{"formula": "wurtzite InN", "case": "+3% uniaxial strain along [1-100]", "xc": "hybrid DFT (HSE06)", "computed band gap [eV]": 0.59, "experimental value": "unstrained InN (P63mc): band gap = 0.7 eV (300 K, direct)"}
{"formula": "RaSrSTe", "sg": "R3m", "case": "+2% uniaxial strain along [0001]", "xc": "DFT (r2SCAN)", "static dielectric constant": 12.2}
{"formula": "In3GaAs4", "sg": "P-4m2", "xc": "DFT (r2SCAN)", "lowest optical phonon at the zone centre (negative if imaginary) [cm⁻¹]": 48.90}
{"formula": "K2ZnZrS4", "sg": "P2/m", "xc": "vdW-DF3-opt1", "computed smallest direct gap [eV]": 0.840}
{"formula": "WIrCu", "sg": "P4/nmm", "xc": "PET-OMat-S (machine-learned potential)", "bulk modulus [GPa]": 223}
{"formula": "La2SSeH2", "sg": "P-3m1", "xc": "DFT (r2SCAN)", "mean electron effective mass [electron masses]": 0.43}
{"formula": "ordered Ni4Sn0.5Ge0.5", "sg": "C2/m", "case": "on the lattice of Pd8SnGe", "xc": "DFT (r2SCAN)", "mean distance to the nearest neighbour [Å]": 2.515, "mean distance from the Ni site to its 11 nearest neighbours [Å]": 2.768}
{"formula": "ordered Sn0.4Si0.1Ge0.5", "sg": "R3m", "case": "at 2 GPa", "xc": "DFT (PBEsol)", "remark": "without LO-TO splitting", "highest zone-center phonon frequency [cm⁻¹]": 368}
{"formula": "BeSnGe2P4", "sg": "I-4", "xc": "DFT (PBEsol)", "remark": "without LO-TO splitting", "highest zone-center phonon frequency [cm⁻¹]": 537}
{"formula": "MoOBr2I2", "sg": "C2/m", "case": "+1.5% biaxial strain in the (001) plane", "xc": "rVV10", "volume [Å³ per atom]": 28.8}
{"formula": "Ca2P", "sg": "R-3m", "xc": "rVV10", "density of states within about 0.4 eV of the Fermi level [states/eV per atom]": 0.566, "highest zone-centre vibration of the computed cell [cm⁻¹]": 284.1}
{"formula": "AgPd", "sg": "P4/nmm", "case": "4 + 4 superlattice", "xc": "DFT (PBEsol)", "resistivity at 300 K [μΩ cm]": 10.8}